DFT results

crystal & symmetry & method & result \\
\hline
Nb2AuB2 (niobium gold boride) & Cmmm, no. 65 & r2SCAN & mean Bader charge (Nb) 1.38 e; mean Bader charge (Au) -1.03 e; mean Bader charge (B) -0.86 e \\
Y2Pt3Si5 (yttrium platinum silicide) & Ibam, no. 72 & r2SCAN & colour CIELAB (L*) 74; colour CIELAB (a*) 2; colour CIELAB (b*) 0.00; colour CIELAB (C*) 2 \\
ScAl2Ge2 & P-3m1 & r2SCAN & electrons per atom (filled shells, Ge 4p) 3.3; band centre from the Fermi level (filled shells, Ge 4p) -3.84 eV \\
Sc3Pd3Ge2Si & P-62m & r2SCAN & interband ε2 (0.5 eV) 40; interband ε2 (0.75 eV) 21; interband ε2 (1 eV) 15; interband ε2 (1.25 eV) 15; interband ε2 (1.5 eV) 15; interband ε2 (2 eV) 16 \\